DFT results

Ge4SiC (P3m1, trigonal), biaxial ε∥ = -1%, (0001) plane; PBEsol; density of states within about 0.2 eV of the Fermi level 0.178 states/eV per atom; energy relative to the unstrained cell 2.269 meV/atom; mean in-plane stress, positive in tension -1.753 GPa
Zr5Ru4Co (P4/mmm, tetragonal), pressure: 3 GPa; r²SCAN (remark: doubtful); density of states within about 0.2 eV of the Fermi level 0.413 states/eV per atom
Ti7Co (Pm-3, cubic); PBEsol; density of states within about 0.2 eV of the Fermi level 1.770 states/eV per atom
FeZn6 (Fm-3m, cubic), biaxial ε∥ = +3%, (111) plane; EV93; density of states within about 0.2 eV of the Fermi level 0.251 states/eV per atom; spin polarisation near the Fermi level 44.93 %; largest spin moment on one atom 1.725 μB
Co4AgRu5 (P4/mmm); r²SCAN; density of states within about 0.2 eV of the Fermi level 1.175 states/eV per atom; spin polarisation near the Fermi level -5.56 %; largest spin moment on one atom 1.446 μB
As4Te3 (R-3m, rhombohedral); rev-vdW-DF2; density of states within about 0.2 eV of the Fermi level 0.078 states/eV per atom
Pd3Au2AgPb2 (Amm2, orthorhombic), in the unit cell of Ni3Au2AgPb2; r²SCAN; density of states within about 0.2 eV of the Fermi level 0.367 states/eV per atom
MnAl6Sn2 (P-62m, hexagonal); HSE06; density of states within about 0.2 eV of the Fermi level 0.314 states/eV per atom; spin polarisation near the Fermi level -22.75 %; largest spin moment on one atom 2.812 μB
SrRh2S6 (P-31m, trigonal); r²SCAN; density of states within about 0.2 eV of the Fermi level 0.414 states/eV per atom
NiAg5In4 (C2/m); HSEsol; density of states within about 0.2 eV of the Fermi level 0.340 states/eV per atom
Nb3Co2Al3 (P-62m, hexagonal); PBEsol; density of states within about 0.2 eV of the Fermi level 0.710 states/eV per atom; spin polarisation near the Fermi level -0.18 %; shear modulus (Hill average) 77.20 GPa; Young's modulus (Hill average) 201.0 GPa; elastic constant C11 269.1 GPa; elastic constant C12 109.5 GPa
Fe3Co3Pt2 (Fmmm, orthorhombic), -2.25% (010) biaxial strain, out-of-plane dimension fixed; PBEsol; density of states within about 0.2 eV of the Fermi level 1.062 states/eV per atom; spin polarisation near the Fermi level -25.11 %; largest spin moment on one atom 2.623 μB; mean in-plane stress, positive in tension -12.41 GPa
ordered Zr0.5Ti0.5Te2 (P2/m, monoclinic), biaxial ε∥ = -1.2%, (100) plane; LDA (remark: doubtful: the average over energy may be far from the value at the Fermi level itself, and can even change the other way); density of states within about 0.2 eV of the Fermi level 0.377 states/eV per atom
Sr2In6Cd (P-3m1, trigonal); HSEsol; density of states within about 0.2 eV of the Fermi level 0.382 states/eV per atom
Ta2FeZn (P4/mmm); r²SCAN; density of states within about 0.2 eV of the Fermi level 0.717 states/eV per atom; mean Fermi velocity 3.275 10⁵ m/s; shear modulus (Hill average) 81.92 GPa; Young's modulus (Hill average) 215.4 GPa; elastic constant C11 326.5 GPa; elastic constant C12 136.1 GPa
FePt2Ni (P4/mmm, tetragonal), biaxial ε∥ = +0.75%, (001) plane; HISS; density of states within about 0.2 eV of the Fermi level 0.201 states/eV per atom; spin polarisation near the Fermi level -31.09 %; largest spin moment on one atom 3.762 μB